DFT results

crystal  symmetry  method  total magnetic moment per atom [μB/atom]
CsRh2BiSb  I4mm, No. 107  DFT-PBE  0.00
B4AsP3  P-43m, No. 215  DFT-r2SCAN  0.00
Li2BeS2  P-4m2, No. 115  r2SCAN+rVV10  0.00
CaAcPtGe  Amm2, No. 38  DFT-r2SCAN  0.00
Sr2MnFeO6  P4/mmm, No. 123  r2SCAN+U  0.71
YPt2Si2  C2/m, No. 12  DFT-PBEsol  0.00
CsNaO  P4/nmm, No. 129  DFT-r2SCAN  0.00
BaInGeH  R3m  r2SCAN+rVV10  0.00